Simulation summary

GGA-PBEsol gives Au2In3Sb (R3m) (biaxially strained by -2.25% in the (0001) plane) an a-axis length of 4.544 angstrom, a c-axis lattice parameter of 23.78 angstrom, a crystallographic density D_x of 10.07 g cm⁻³, an average distance from each atom to its closest neighbor of 2.824 angstrom, a minimum first-shell distance around Sb of 2.854 angstrom and a longest Sb bond length in the first coordination shell of 2.912 angstrom.

r²SCAN predicts that Ni6In2BiSb (Pmm2) (biaxially strained by +1% in the (100) plane) has an a-axis length of 4.157 angstrom, a cell parameter along the b axis of 5.214 angstrom, a c-axis lattice parameter of 7.374 angstrom, a crystallographic density D_x of 9.480 g cm⁻³, an average distance from each atom to its closest neighbor of 2.516 angstrom and a minimum first-shell distance around Sb of 2.383 angstrom.

GGA-PBEsol gives Mg2GaAl3O8 (Cm) (+2.4% uniaxial deformation along [010]) an a-axis length of 16.83 angstrom, a cell parameter along the b axis of 3.188 angstrom, a c-axis lattice parameter of 5.319 angstrom, a crystallographic density D_x of 3.835 g cm⁻³, an average distance from each atom to its closest neighbor of 1.900 angstrom and a minimum first-shell distance around O of 1.764 angstrom.

In the lab, SiO2 (cristobalite, P41212) at ambient pressure shows a density of 2.3 g/cm³ (listed as specific gravity). In the lab, SiO2 (α-cristobalite, P41212) at ambient pressure shows a = 4.97, c = 6.93 Å (298 K). GGA-PBEsol gives α-cristobalite silicon(IV) oxide (P41212) (external pressure of 8 GPa) an a-axis length of 4.627 angstrom, a c-axis lattice parameter of 6.191 angstrom, a crystallographic density D_x of 3.011 g cm⁻³, an average distance from each atom to its closest neighbor of 1.617 angstrom, a minimum first-shell distance around O of 1.617 angstrom and a longest O bond length in the first coordination shell of 1.622 angstrom.

GGA-PBEsol gives InGaNAs (P3m1) (+1.2% uniaxial deformation along [0001]) an a-axis length of 3.741 angstrom, a c-axis lattice parameter of 6.262 angstrom, a crystallographic density D_x of 5.984 g cm⁻³, an average distance from each atom to its closest neighbor of 2.135 angstrom, a minimum first-shell distance around N of 1.951 angstrom and a longest N bond length in the first coordination shell of 1.951 angstrom.

GGA-PBEsol gives In2Ga2AsSb3 (Cm) (biaxially strained by +1% in the (001) plane) an a-axis length of 14.70 angstrom, a cell parameter along the b axis of 4.429 angstrom, a c-axis lattice parameter of 7.551 angstrom, a crystallographic density D_x of 5.559 g cm⁻³, an average distance from each atom to its closest neighbor of 2.607 angstrom and a minimum first-shell distance around Ga of 2.478 angstrom.

Measurements on MnI2 (P-3m1) find a = 4.16, c = 6.82 Å (CdI2 type) and a density of 5.01 g/cm³. rev-vdW-DF2 gives manganous iodide (MnI2) (P-3m1) (remark: not the ground state) an a-axis length of 4.101 angstrom, a c-axis lattice parameter of 6.775 angstrom, a crystallographic density D_x of 5.197 g cm⁻³, an average distance from each atom to its closest neighbor of 2.890 angstrom, a minimum first-shell distance around I of 2.890 angstrom and a longest I bond length in the first coordination shell of 2.890 angstrom.

GGA-PBE gives Li3Fe3NbO8 (R-3m) an a-axis length of 6.030 angstrom, a c-axis lattice parameter of 14.91 angstrom, a crystallographic density D_x of 4.342 g cm⁻³ and an average distance from each atom to its closest neighbor of 2.056 angstrom.

DFT-LDA predicts that SnGe2O6 (C222) has an a-axis length of 5.448 angstrom, a cell parameter along the b axis of 9.703 angstrom, a c-axis lattice parameter of 6.103 angstrom, a crystallographic density D_x of 3.705 g cm⁻³ and an average distance from each atom to its closest neighbor of 1.747 angstrom.

GGA-PBE predicts that BaScInSi2 (Cmmm) has an a-axis length of 10.98 angstrom, a cell parameter along the b axis of 12.05 angstrom, a c-axis lattice parameter of 3.812 angstrom, a crystallographic density D_x of 4.652 g cm⁻³, an average distance from each atom to its closest neighbor of 2.788 angstrom and a minimum first-shell distance around Sc of 2.772 angstrom.

GGA-PBE predicts that Ga4PAs3 (Amm2) (+1.2% uniaxial strain along [100]) has an a-axis length of 4.069 angstrom, a cell parameter along the b axis of 8.041 angstrom, a c-axis lattice parameter of 11.31 angstrom, a crystallographic density D_x of 4.798 g cm⁻³, an average distance from each atom to its closest neighbor of 2.442 angstrom and a minimum first-shell distance around P of 2.411 angstrom.

GGA-PBE gives Ba2Ni4Ge5 (Cmcm) an a-axis length of 10.97 angstrom, a cell parameter along the b axis of 6.732 angstrom and a c-axis lattice parameter of 11.27 angstrom.